Simulation summary

* Y on Ta's site in amorphous Ta50N32O18, mean over sites: DFT-r2SCAN (remark: not checked against measurements; a learned potential made the glass; sites were chosen for an easy hop of the host's atom) activation barrier for a jump into an adjacent vacant Ta site 0.48 eV